Simulation summary

With GGA-PBEsol, we obtain for ThPtIn (space group P-62m) an electronic DOS in a window of about ±0.2 eV centered on the Fermi energy of 0.432 states/eV per atom, a G_VRH of 51.05 GPa, a polycrystalline Young's modulus (Hill) of 135.3 GPa, a C11 of 185.6 GPa, a C12 of 75.76 GPa and a C13 of 114.2 GPa.
With r²SCAN, we obtain for CrGe(10-10) surface (space group P6/mmm) (film 5.7 angstroms in thickness) (remark: doubtful) an electronic DOS in a window of about ±0.2 eV centered on the Fermi energy of 0.636 states/eV per atom, a spin polarization near EF of -1.61 % and a largest on-site spin moment of 3.211 μB.
With GGA-PBEsol, we obtain for a film, in (100) orientation, of Ti2Al3 (approx. thickness: 8 Å, orientation: {110} (parent cubic basis), substitution: Ge for outermost Al) an electronic DOS in a window of about ±0.2 eV centered on the Fermi energy of 0.804 states/eV per atom.
Calculations on the (110) surface of Ca2YZn3 (space group P4/mmm) (10.1 Å film) with HSE yield an electronic DOS in a window of about ±0.2 eV centered on the Fermi energy of 0.522 states/eV per atom.
With r²SCAN+SOC, we obtain for BaAg3In(100) surface (space group I4mm) (film 5.0 angstroms in thickness) an electronic DOS in a window of about ±0.2 eV centered on the Fermi energy of 0.537 states/eV per atom.
With GGA-PBEsol, we obtain for SrCo2Sb2(101) surface (space group I4/mmm) (film 12.0 angstroms in thickness) an electronic DOS in a window of about ±0.2 eV centered on the Fermi energy of 0.827 states/eV per atom, a spin polarization near EF of -4.16 % and a largest on-site spin moment of 0.643 μB.
With HSEsol, we obtain for RhNi(100) surface (space group I41/amd) (film 3.6 angstroms in thickness) an electronic DOS in a window of about ±0.2 eV centered on the Fermi energy of 0.308 states/eV per atom, a spin polarization near EF of -7.09 % and a largest on-site spin moment of 1.276 μB.
With GGA-PBEsol, we obtain for Ca3Zn2Ge4 (space group C2/m) an electronic DOS in a window of about ±0.2 eV centered on the Fermi energy of 0.208 states/eV per atom, a G_VRH of 39.29 GPa, a polycrystalline Young's modulus (Hill) of 96.59 GPa, a Hill-averaged Poisson ratio of 0.229, a polycrystalline longitudinal sound velocity of 4.804 km s⁻¹ and a transverse elastic wave velocity in the polycrystal of 2.848 km s⁻¹.
With r²SCAN+SOC, we obtain for Ti2RhC (space group R-3m) an electronic DOS in a window of about ±0.2 eV centered on the Fermi energy of 0.607 states/eV per atom and an average Fermi velocity of 3.389 10⁵ m/s.
Calculations on Mn2Fe2Co(11-20) surface (space group R3m) (film 4.8 angstroms in thickness) with HSE yield an electronic DOS in a window of about ±0.2 eV centered on the Fermi energy of 0.290 states/eV per atom, a spin polarization near EF of 4.41 % and a largest on-site spin moment of 3.953 μB.
With HSE, we obtain for Pt5Al(110) surface (space group P4/mmm) (film 5.9 angstroms in thickness) an electronic DOS in a window of about ±0.2 eV centered on the Fermi energy of 0.562 states/eV per atom.
Calculations on CoAu2Zn5(100) surface (space group I4/mmm) (film 7.9 angstroms in thickness) with r²SCAN+rVV10 yield an electronic DOS in a window of about ±0.2 eV centered on the Fermi energy of 0.343 states/eV per atom.